Ga₃Ir₂Ti₃ (space group P6̄2m), same cell size and shape as Ti₃Co₂Ga₃ | MACE-MPA-0 (machine-learned potential) | frequency of the lowest Γ-point optical mode (negative values denote imaginary frequencies) 102.6 1/cm
K2CuIrH6 (space group P-3m1), -0.5% biaxial strain in the (0001) plane | r2SCAN | elastic strain energy 0.123 meV/atom | avg. in-plane stress (+ = tension) -0.297 GPa
AlGaBN₃ (space group Imm2) | r2SCAN | cell volume per atom 9.1 A^3/atom
Si6Sn2CGe3 (space group Fmm2) | MS-PBEl (remark: doubtful: it includes the strain energy of another functional's geometry) | ΔH_mix relative to Si₂CGe (Fmm2) and Si₂SnGe (Fmm2) 38.61 meV/atom
CdCuAgGeS₄ (space group I4̄) | HSE06 | heat of formation -0.49 eV/atom
SnGeSb₂S₅ (space group R3m) | rVV10 (remark: doubtful: the gap is so narrow that the bands may be crossed or inverted) | calculated energy band gap 0.05 eV
TiNb₅ (space group C2/m) | r2SCAN | density 7.942 g cm⁻³ | mean nearest-neighbor separation 2.789 Å | lattice parameter a 10.19 Å | unit-cell parameter b 3.310 Å | cell parameter along the c axis 6.613 Å | conventional unit-cell parameter β 106.0 °
CaF₂ (space group Fm3̄m), under uniaxial strain of -2% in the [110] direction | r2SCAN+D4 | static relative permittivity 7.0; vs measured: unstrained CaF2 (fluorite, Fm-3m): static permittivity = 6.81 (at 1 MHz)
CrW₂Se₄Te₂ (space group P3m1), under uniaxial strain of -1.2% in the [0001] direction | GW (G0W0 from HSE06) (remark: not the ground state; doubtful: the differences between the cells may be largely numerical noise or rounding) | calculated E_g (direct) 0.880 eV
HfNbC (space group Pmn21) | r2SCAN (remark: doubtful) | room-temperature resistivity 31.0 μΩ-cm
HfZrN2O (space group I4mm) | MS0 (remark: doubtful) | electron effective mass 0.35 mₑ
OsLaSi₃ (space group I4mm), biaxially strained by -3% in the (001) plane, cell otherwise fixed | PBEsol (remark: without LO-TO splitting) | ω_max(Γ) 433 1/cm
PbGe₃Se₂Te₂ (space group Cm) | AM05 (remark: doubtful: it includes the strain energy of another functional's geometry) | heat of formation -0.20 eV/atom
VWCN (space group P3m1), +0.8% uniaxial strain along [11-20] | r2SCAN (remark: doubtful) | room-temperature resistivity 25.5 μΩ-cm
GaAsSiSe (space group P3m1) | HLE16 | hole effective mass (harmonic mean over directions) 0.477 mₑ
Sr2P2O7 (space group C2/m), +3.38% shear strain between [001] and [010] | PBEsol | static relative permittivity 8.4; vs measured: unstrained Sr2P2O7 (α, Pnma): static permittivity = 7.1 (ceramic, at microwave frequency)
Cd₄BeSe₅ (space group R3m) | PBEsol | heat of formation -0.54 eV/atom
Hg2InAlCl4 (space group Cm) | PBEsol | lattice parameter a 6.020 Å | unit-cell parameter b 12.80 Å | cell parameter along the c axis 6.281 Å | density 4.748 g cm⁻³ | mean nearest-neighbor separation 2.496 Å | conventional unit-cell parameter β 98.23 °
In3AlP2Sb2 (space group Pmm2) | optPBE-vdW (remark: without LO-TO splitting) | ω_max(Γ) 340 1/cm
ZnMgLa₂N (space group P4/mmm) | v2-sregTM | density of states within about 0.4 eV of the Fermi energy 0.677 states/eV per atom
Al₂In₂PSb₃ (space group P4̄m2) | PBEsol | cell volume per atom 29.5 A^3/atom
L12 NbRu3 (space group Pm-3m), -1% uniaxial strain along [001] | SCAN | calculated energy band gap 0.00 eV; vs measured: unstrained NbRu3 (phase not stated): band gap = 0 eV (a metal, no gap)
Zn₂AuCaGe (space group I4mm) | HSE06 | density of states within about 0.2 eV of the Fermi energy 0.276 states/eV per atom | G_H 29.19 GPa | Young's modulus (Voigt–Reuss–Hill average) 77.12 GPa | C11 124.8 GPa | C12 20.38 GPa | C13 60.77 GPa
Zr2VC3 (space group P-3m1) | WC | heat of formation -0.72 eV/atom